AlGaSb₂ (001)–ZrCu₅ interface / r²SCAN with HSE06 band edges (remark: this method failed its lab check) / n-SBH: 0.41 eV / p-SBH: 0.44 eV
film of orthorhombic Nb₃B₄ (001) on orthorhombic YF₃ (010) / r²SCAN+rVV10 with HSE06 band edges (remark: this method failed a lab check: a barrier's change between two metals on one substrate) / n-SBH: 2.77 eV / p-SBH: 7.54 eV
GaN–amorphous Y₀.₇Ge₀.₃O₁.₆₅ interface / r²SCAN with hybrid band edges (remark: a learned potential made the glass; this method failed a lab check: barrier for electrons) / CBO (barrier for electrons): 1.395 eV
AlGaAs₂ (001)–TaSi₂ interface / r²SCAN with HSE06 band edges (remark: this method failed a lab check: a barrier's change between two contacts on one III–V crystal; this method failed a lab check: a barrier's change between two nitrides or other such compounds on Si or Ge) / n-SBH: 0.81 eV / p-SBH: 0.93 eV
LaSi on Ge(001) / r²SCAN with HSE06 band edges / n-SBH: 0.39 eV / p-SBH: 0.27 eV
YC2 on 6H-SiC(000-1) / r²SCAN with HSE06 band edges (remark: this method failed its lab check) / n-SBH: 1.47 eV / p-SBH: 1.44 eV
6H-SiC (0001)–TaSn₂ interface / r²SCAN with HSE06 band edges (remark: this method failed its lab check) / n-SBH: 0.92 eV / p-SBH: 1.99 eV
film of γ′-Cu₃Al (021) on hexagonal Si₃N₄ (101̄0) / r²SCAN+rVV10 with HSE06 band edges (remark: this method failed a lab check: a barrier's change between two metals on one substrate) / n-SBH: 3.63 eV / p-SBH: 2.16 eV